Calculated properties

Sn diffusion along the Σ7 (21-30)[0001] symmetric tilt grain boundary in hcp Ru
functional: GGA-PBEsol
remark: the same calculation in r2SCAN missed its lab check
segregation energy relative to the most stable site in bulk Ru (negative = favourable): -1.64 eV

scission of surface-bound CHCCHCHC into surface-bound CHCHC and CHC on Ir(100)
functional: harmonic transition-state theory on r²SCAN+rVV10//rev-vdW-DF2
remark: the same calculation in rev-vdW-DF2 missed its lab check on barriers
log₁₀ of the forward rate constant k_f (s⁻¹) at 200 °C: -4.8
log₁₀ of the forward rate constant k_f (s⁻¹) at 300 °C: -1.6
log₁₀ of the forward rate constant k_f (s⁻¹) at 400 °C: 0.7
log₁₀(k_−1/s⁻¹), reverse step, per site with θ = 1 for each reacting adsorbate, T = 300 °C: -0.1

HfZrO4 (Pc), Ti on Hf's site next to interstitial H, polar orthorhombic phase, Hf and Zr in alternate (001) planes, charge -3, C1 symmetry, local vibrational mode: the 2nd highest of 3
functional: RPBE at r²SCAN's lattice
harmonic vibrational frequency: 1349 cm-1

MgO(100), clean surface, band of the symmetric C-H stretch of CH3 bonded to Mg and Si (one mode per cell) at the reacting site after the step SiMe3(NMe2) → SiMe3* + NMe2*, cell covering 1.4 square nanometres
functional: rev-vdW-DF2
remark: such values missed their lab check in r2SCAN+rVV10; the product may have lower forms
harmonic frequency: 2914 cm-1

initially bare (110)-oriented rutile GeO₂ after replacement of 5.6 × 10¹⁴ O atoms/cm² with 2 Br per atom removed, simulation cell with a 1.07 nm² cross-section parallel to the surface
functional: r²SCAN+rVV10
remark: a rebuilt layer, which a real surface needn't reach; sensitive to the slab's thickness
number of broken back bonds per cell: 22

bare Si₀.₅Ge₀.₅(100)-p(2×2) with asymmetric dimers, one impact of a neutral 50 eV Ar atom, incident at 30° from the normal, on a line that passes 1.60 Å from Ge 1.5 Å below the top and 0.75 Å from Ge 2.9 Å below the top, slab at 0 K, depths below the host's highest atom, negative above it
functional: r²SCAN molecular dynamics
remark: one trajectory, not a mean
nearest-neighbor distance d_NN of the projectile at 26.8 fs: 1.74 Å
nearest-neighbor distance d_NN of the projectile at 31.3 fs: 1.43 Å
nearest-neighbor distance d_NN of the projectile at 49 fs: 2.60 Å
nearest-neighbor distance d_NN of the projectile at 72 fs: 2.14 Å
nearest-neighbor distance d_NN of the projectile at 103.2 fs: 2.71 Å
nearest-neighbor distance d_NN of the projectile at 125.8 fs: 4.07 Å

cubic Y₂O₃, Cu_Y center, charge 0, spin 1, on the Y site with 6 O at a mean 2.28 Å, about S6 symmetry, nucleus: O with 1 Cu at 2.13 Å and 3 Y at 2.28 to 2.32 Å, 2.13 Å from the atom with the most spin, mean of 6 alike
functional: HSE
N_p↑ − N_p↓ in the atom's PAW sphere: 0.140 electrons

cubic InAs (F-43m), Li interstitial at the (111) intrinsic stacking fault, charge state +1, relative to its most stable bulk site on the lower-energy side of the polar fault
functional: HSE06 on r²SCAN geometries (VASP)
remark: not checked against measurements; uncertain by about 0.005 eV from the potential step across the fault
site energy at 2.1 Å from the fault center toward the cation face, next to 3 As: 0.164 eV
site energy at 5.8 Å from the fault center toward the cation face, next to 4 As: -0.003 eV